Calculated properties

DFT-PBEsol predicts that Ge4Pd7PtSi4 (Pm) has a volume of 15.2 Å³ per atom.

rSCAN predicts that an aluminum atom occupying a silicon lattice site (Al_Si) (site 3 of 5) in GeSi5 (P2/m) (substitution level 1/20) has a calculated widest gap near the Fermi level of 0.601 eV and a calculated gap between filled and empty levels of 0.000 eV.

DFT-PBE gives the (1 1 0) face of CoScTe (F-43m) (6.4-Å-thick slab) a mean distance to the nearest neighbour of 2.522 Å, a distance between the film's outermost nuclei of 4.546 Å and a shortest distance between two atoms of 2.423 Å.

PET-OMat-S+D3(BJ) (machine-learned potential) gives H2KNaSSe (Pm) (remark: doubtful: the cell and its end members may not have kept one structure) an energy of mixing from KNaH2S2 and KNaH2Se2 in the Pm structure of 5.991 meV/atom.

Experimentally, the (110) surface of Ta (Im-3m) has a work function of 4.8 eV (single crystal, (110) face, linear temperature fit extrapolated to 0 K, thermionic emission). r2SCAN+rVV10 predicts that the (1 1 0) face of bcc Ta (13.9-Å-thick slab) has a work function of 4.91 eV.

DFT-PBE gives XA-type AlCoCr2 (remark: doubtful) a volume of 11.7 Å³ per atom.

DFT (LDA) gives a free-standing 2D crystal of ordered BiSbS0.5Te2.5 (Pm) (3-layer stack) (remark: doubtful) an electron affinity of 5.19 eV.

DFT-PBEsol gives PdSe (P63/mmc) an energy of formation of -0.30 eV per atom.